{"compound": "a-In-Ga-O (cation ratio In:Ga = 1:5)", "system": "Ga atom (neighbours O at 1.78, 1.83 and 1.90 Å; nearest metal Ga at 3.19 Å; 1.88 Å from the defect) at an O vacancy (charge +1; the missing O was bonded to 3 Ga; nearest metals Ga at 1.9 Å, Ga at 2.0 Å, Ga at 2.4 Å, Ga at 2.9 Å and In at 3.7 Å)", "method": "LAK on r2SCAN geometries", "remark": "not checked against measurements; a learned potential made the glass; the isotropic part lacks core polarization; this form is never the stable one in HSE06", "isotropic average Tr(A)/3 of the ⁶⁹Ga hyperfine tensor [MHz]": 614, "⁶⁹Ga hyperfine tensor principal component with the smallest absolute value [MHz]": 572, "intermediate-magnitude principal value of the ⁶⁹Ga hyperfine tensor [MHz]": 575, "⁶⁹Ga hyperfine tensor eigenvalue of greatest magnitude [MHz]": 697}
{"compound": "amorphous InGaZnO4 (a-InGaZnO4)", "system": "Ga atom (neighbours O at 1.87, 1.88 and 1.90 Å; H at 1.73 Å; nearest metal Ga at 2.91 Å; 1.66 Å from the defect) at an O vacancy holding one H (charge 0; as H on metal; the missing O was bonded to 2 Ga and 1 Zn; nearest metals Ga at 1.7 Å, Ga at 1.8 Å, Zn at 2.0 Å, Zn at 3.8 Å and In at 3.8 Å)", "method": "r2SCAN", "remark": "not checked against measurements; a learned potential made the glass; it may ionize in a larger cell; this method's Ga and In couplings were 30 to 70% too small in two measured radicals; the isotropic part lacks core polarization; this form is never the stable one in HSE06", "isotropic average Tr(A)/3 of the ⁶⁹Ga hyperfine tensor [MHz]": 115, "⁶⁹Ga hyperfine tensor principal component with the smallest absolute value [MHz]": 91.0, "intermediate-magnitude principal value of the ⁶⁹Ga hyperfine tensor [MHz]": 94.0, "⁶⁹Ga hyperfine tensor eigenvalue of greatest magnitude [MHz]": 159}
{"compound": "a-Ga-Zn-O (cation ratio Ga:Zn = 1:1)", "system": "Ga atom (neighbours O at 1.83, 1.84, 1.86 and 1.95 Å; nearest metal Zn at 2.77 Å; 4.62 Å from the defect) at an O vacancy holding one H (charge 0; as H on metal; the missing O was bonded to 1 Ga and 2 Zn; nearest metals Ga at 1.7 Å, Zn at 2.0 Å, Zn at 2.1 Å, Ga at 2.9 Å and Zn at 3.3 Å)", "method": "LAK on r2SCAN geometries", "remark": "not checked against measurements; a learned potential made the glass; it may ionize in a larger cell; the isotropic part lacks core polarization; this form is never the stable one in HSE06", "isotropic average Tr(A)/3 of the ⁶⁹Ga hyperfine tensor [MHz]": 79.5, "⁶⁹Ga hyperfine tensor principal component with the smallest absolute value [MHz]": 77.7, "intermediate-magnitude principal value of the ⁶⁹Ga hyperfine tensor [MHz]": 78.0, "⁶⁹Ga hyperfine tensor eigenvalue of greatest magnitude [MHz]": 83.0}